Calculated properties

According to PBEsol+D3, a sheet of SnO2 (P-3m1) (3 layers) has an electron effective mass of 0.29 electron masses.

According to PBEsol+DMFT, AuLaPd2 (Pmma) (remark: doubtful: differences from other cells or methods may come from unequal k-meshes, smearings or other settings) has a largest instantaneous moment of a d shell of 0.659 μB.

According to DFT-r2SCAN, NbV3O8 (C2/m) has a magnetic moment of 0.33 μB per atom.

At the DFT (LDA) level, a (110) slab of Ca2LaMg3 (P4/mmm) (11.0 Å film) shows a work function of 3.15 eV.

According to DFT-HSE06, GeHf4Ni (I422) has a density of states within about 0.2 eV of the Fermi level of 0.817 states/eV per atom.

At the DFT-HSE06 level, a (110) slab of O8Sn3Sr2 (C2/m) (5.6 Å film) shows an electron affinity of 2.77 eV.

At the MS-PBEl level, As8Cd4Ge3Sn (C2) shows a formation energy of -0.09 eV per atom.

At the DFT-r2SCAN level, Sn on the In site (5-fold site) in Ba2GaIn3Mg4 (C222) (1 in 9) shows a lattice constant a of 6.851 Å, a lattice constant b of 6.911 Å, a lattice constant c of 12.27 Å, a mean distance from the doped site to its 5 nearest neighbours of 2.905 Å and a change in volume per atom of -0.312 %.

At the DFT-HSE06 level, a neutral Sb vacancy (site 2 of 2) in Ba8Sb5Te (I-4) (28-atom cell, from the pure elements) (remark: doubtful: it includes the strain energy of another functional's geometry) shows a formation energy of 1.14 eV.

At the DFT-PBEsol level, Cd3Mg4S8Zn (P1) shows a formation energy of -1.04 eV per atom.

According to HISS, 1T-SiTe2 (P-3m1) has a density of states within about 0.4 eV of the Fermi level of 0.277 states/eV per atom.

According to MACE-MPA-0 (machine-learned potential), Ag2CdS3SeSn (Cm) has a bulk modulus of 46 GPa.

At the DFT-PBEsol level, Ca2ZnNBi (P21/m) shows a volume of 22.0 Å³ per atom.

At the TM level, Ag2HgSnS2Te2 (C2) shows a calculated gap between filled and empty levels of 0.062 eV.

At the MS-B86bl level, a 2D sheet of Hf3Se8Ta (P2/m) (2 layers) shows a calculated band gap of 0.00 eV.

According to DFT-r2SCAN, the neutral Tl vacancy in Cl6LiNa2Tl (R3) (40-atom cell, from the pure elements) has a formation energy of 5.79 eV.

According to DFT-r2SCAN, the neutral As vacancy (5-fold site) in As3Ca2Cu4Ge (P-4m2) (30-atom cell) has a mean outward shift of the defect site's first shell of neighbours of -0.130 Å and a largest shift of a host atom of 0.219 Å.

At the AM05 level, a (11-20) slab of BaMgPdSr (R3m) (4.6 Å film) shows a surface energy of 0.52 J/m².

At the DFT-r2SCAN level, In4La3Mg2 (C2/m) shows a volume of 28.8 Å³ per atom.

According to DFT-r2SCAN, a (100) slab of CoS3V (P2_1/m) (17.5 Å film) (remark: doubtful: the average over energy may be far from the value at the Fermi level itself, and can even change the other way) has a density of states within about 0.2 eV of the Fermi level of 0.543 states/eV per atom.

According to BLYP, Al2GaN2P (P1) has a calculated gap between filled and empty levels of 0.063 eV.

According to DFT-r2SCAN, the (001) surface of NaCrF6 (Fm-3m) (4.1 Å film) has an electron affinity of 7.37 eV.

According to DFT-HSE06, a (11-20) slab of Ge2Ni2TiZr (R3m) (8.1 Å film) has an ionization energy of 4.00 eV.

At the DFT-HSE06 level, a (010) slab of Co3Fe4Ni2Pt (Amm2) (7.2 Å film) shows a calculated band gap of 0.00 eV.